Calculated properties

* CaCu2Zn9 in I41/amd, temperature: 300: DFT-r2SCAN (remark: without scattering by electrons; metallic, and in good metals electrons carry most of the heat; the lattice part leaves out scattering by electrons, so may be too high) largest principal value of the r2SCAN BTE lattice thermal conductivity tensor at 300 K 1.76 W/m·K, average LTC at 300 K excluding isotope scattering, from r2SCAN Boltzmann transport calculations 1.61 W/m·K, r2SCAN-BTE κl ∥ a at 300 K 1.51 W/m·K, lattice thermal conductivity along the b axis at 300 K (BTE, r2SCAN) 1.51 W/m·K, c-axis κ_lat at 300 K from first-principles Boltzmann transport (r²SCAN) 1.76 W/m·K